Calculated properties

crystal  symmetry  system  theory  remark  result
HfMoAs  P-62m  (10-10) surface, 18.3 Å film  r2SCAN+SOC  doubtful: it includes the strain energy of another functional's geometry  specific surface energy 2.12 J/m2
Hf2Ti2NiPd  Pmn21  -  TASK  -  density of electronic states g(E) within roughly 0.4 eV on either side of the Fermi level 0.774 states/eV per atom
Cd2ZnS2Te  P3m1, trigonal  substitutional indium on the cadmium site (In(Cd)) (site 4 of 4), dopant: In, 6.25%  HSE06  doubtful  calculated max. energy gap near E_F 0.779 eV
Nb5Co5RuPt  Imm2, orthorhombic  -  r2SCAN  -  density of electronic states g(E) within roughly 0.4 eV on either side of the Fermi level 0.697 states/eV per atom; spin polarization near the Fermi level 24.03 %; largest atomic spin magnetic moment 1.579 μB
AuHf  P4/nmm, tetragonal  -  PBEsol  -  density of electronic states g(E) within roughly 0.4 eV on either side of the Fermi level 0.498 states/eV per atom
BaSe3  Cmcm, orthorhombic  substitutional phosphorus on the selenium site (P(Se)) (5-fold site), 1/24 substitution  PBEsol  doubtful: the moment doesn't fit the electron count, so bands are partly filled on this k-mesh  total spin magnetic moment of the cell 0.789 μB; largest atomic spin magnetic moment 0.198 μB
LaIr2Ge2  P4/nmm, tetragonal  neutral germanium vacancy (V(Ge)) (4-fold site), periodic cell with 30 atoms  r2SCAN  -  density of electronic states g(E) within roughly 0.4 eV on either side of the Fermi level 0.520 states/eV per atom
Mo3VSe7Te  Cm, monoclinic  2D slab, thickness 1 layer  HSE06+D3(BJ)  -  density of electronic states g(E) within roughly 0.2 eV on either side of the Fermi level 0.412 states/eV per atom
HfNiGa  P-62m, hexagonal  (10-10)-oriented surface, 11.8 Å slab  r2SCAN  -  calculated E_g 0.00 eV
ordered In0.5Ga0.25Al0.25Sb  P-4m2, tetragonal  -  r2SCAN+D4  -  calculated max. energy gap near E_F 0.488 eV; calculated electronic gap between occupied and empty levels 0.488 eV
NbAu4Ag  P4/mmm  -  r2SCAN  -  lattice parameter a 2.936 Å; unit cell dimension c 12.15 Å
HfZrMoIr  F-43m, cubic  -  TASK  -  density of electronic states g(E) within roughly 0.2 eV on either side of the Fermi level 0.770 states/eV per atom; average electron speed at the Fermi level 4.282 10⁵ m/s
Np4SO3  Pm-3m, cubic  -  PBEsol  -  bulk elastic modulus 162 GPa
L12 PtNi3  Pm-3m, cubic  (111)-oriented surface, 4.2 Å slab  HSE06  doubtful  work function Φ 4.67 eV
RaPdO2  Cmcm, orthorhombic  -  PBEsol  -  calculated max. energy gap near E_F 0.627 eV; calculated electronic gap between occupied and empty levels 0.627 eV
ordered Ba0.5Sr0.5PtGa  P-3m1, trigonal  substitutional rubidium on the barium site (Rb(Ba)), 1/4 substitution  r2SCAN  doubtful: the k-mesh, or the interpolation on it, may be too coarse  lattice parameter a 4.322 Å; unit cell dimension c 9.491 Å; average distance from the impurity site to the 12 nearest atoms 3.564 Å; per-atom volume change ΔV/V_0 1.479 %
ZnInNO  Pca2_1, orthorhombic  -  r2SCAN  -  density ρ 6.350 g/cm^3; average nearest-neighbour interatomic distance 2.022 Å; lattice parameter a 5.883 Å; unit-cell parameter b 6.830 Å; unit cell dimension c 5.473 Å; average bond length from In to its 4 closest atoms 2.138 Å
LaPtInGa2  P4/nmm, tetragonal  -  optB88-vdW  -  density of electronic states g(E) within roughly 0.4 eV on either side of the Fermi level 0.437 states/eV per atom
BaZnAlSi2  I-4m2, tetragonal  (100)-oriented surface, 6.7 Å slab  r2SCAN+SOC  -  specific surface energy 0.72 J/m2
L10 VIr  -  substitutional molybdenum on the vanadium site (Mo(V)), 1/16 substitution  TM  -  density of electronic states g(E) within roughly 0.4 eV on either side of the Fermi level 1.006 states/eV per atom
ordered MoGe0.5Si1.5  P4mm, tetragonal  substitutional aluminum on the germanium site (Al(Ge)), 1/4 substitution  PBEsol  -  density of electronic states g(E) within roughly 0.4 eV on either side of the Fermi level 0.223 states/eV per atom
Ba4Pd2Au  R-3m  -  PET-OMAD-S (machine-learned potential)  -  ΔH_f -0.44 eV/atom
SrLa2Cu6  -  (10-10)-oriented slab, ~13 Å thick ({11-20} of the parent hexagonal lattice), outermost Cu replaced by Ni  HSE06  -  work function Φ 3.16 eV
Ti8Si  I4/mmm, tetragonal  (100)-oriented surface, 12.9 Å slab  r2SCAN  -  specific surface energy 2.09 J/m2
ScIn3Si4O14  R-3m, rhombohedral  -  SevenNet-0 (machine-learned potential)  -  atomic volume 9.8 Å3/atom
Pd3Au2AgSn6  C2/m, monoclinic  (100)-oriented surface, 6.6 Å slab  r2SCAN  -  specific surface energy 0.92 J/m2
Hf3Ni2Si4  C2/m, monoclinic  substitutional aluminum on the silicon site (Al(Si)) (3-fold site), 1/12 substitution  optB88-vdW  doubtful: it includes the strain energy of another functional's geometry  substitution energy E_sub 0.31 eV
V2RhC  P63/mmc  (11-20) surface, 7.1 Å film  SOGGA  -  work function Φ 4.03 eV
TiMo3Se8  Pmm2, orthorhombic  substitutional arsenic on the selenium site (As(Se)) (site 3 of 4), 1/16 substitution  rVV10  -  substitution energy E_sub 1.34 eV
ZrCu9Zn2  C2/m, monoclinic  neutral copper vacancy (V(Cu)) (site 2 of 3), periodic cell with 36 atoms  PBEsol  -  density of electronic states g(E) within roughly 0.4 eV on either side of the Fermi level 0.501 states/eV per atom
VWRu6  P-6m2, hexagonal  -  LDA  -  density of electronic states g(E) within roughly 0.4 eV on either side of the Fermi level 1.162 states/eV per atom
SrAg4  I4/mmm, tetragonal  (100)-oriented surface, 6.4 Å slab  HISS+SOC  -  calculated E_g 0.00 eV